First-principles data

SevenNet-0 (machine-learned potential) predicts that SrSiOSe2 in P212121 has a bulk modulus of 26 GPa.

MACE-MPA-0 (machine-learned potential) predicts that Ca2PdAu3In2 in P3m1 has a bulk modulus of 60 GPa.

hybrid DFT (HSE06) predicts that Sn3CuAg2 in R-3c has a bulk modulus of 69 GPa.

SevenNet-l3i5 (machine-learned potential) predicts that Eu3Mg4Y in P4/mmm has a bulk modulus of 28 GPa.

DFT (r2SCAN) gives MnCu14Ge in P4/mmm a bulk modulus of 151 GPa.

CHGNet 0.3.0 (machine-learned potential) predicts that MgMn2NbO6 in P1 has a bulk modulus of 116 GPa.

DFT (PBEsol) predicts that Pb5MgSe3S3 in P4/mmm has a bulk modulus of 55 GPa.

MACE-MPA-0 (machine-learned potential) predicts that Mn3FePt2Ni6 in Pmm2 has a bulk modulus of 176 GPa.

MACE-MPA-0 (machine-learned potential) gives CoNi2Cu2 in Imm2 a bulk modulus of 166 GPa.

DFT (PBEsol) predicts that Ag2Cu3 in R-3m has a bulk modulus of 141 GPa.

rVV10 gives HfTaS2Te2 in P3m1 a bulk modulus of 35 GPa.

DFT (PBEsol) predicts that Sn3STe2 in C2/m (in the Ge3STe2 lattice) has a bulk modulus of 97 GPa.

hybrid DFT (HSE06) gives PdNiSn in P4/nmm (remark: doubtful: the cell is unstable against strain in DFT) a bulk modulus of 145 GPa.

DFT (PBEsol) gives HfNi4Zn2Ge in P4/mmm a bulk modulus of 172 GPa.

PET-OMat-S (machine-learned potential) predicts that BaMg2Ag3 in P4/mmm has a bulk modulus of 43 GPa.

DFT (r2SCAN) gives SrTaNiAs2 in I-4m2 a bulk modulus of 79 GPa.